DFT results

We ran optB88-vdW//rev-vdW-DF2 on cyclo[C(C(C)(CH2))CCC(CH3)(O)CHCH]* → cyclo[C(C(C)(CH))CCC(CH3)(O)CHCH]* + H* on Ru(10-11) (remark: the same calculation in rev-vdW-DF2 missed its lab check) and found that its transition-state energy relative to the adsorbed reactant is 0.87 eV.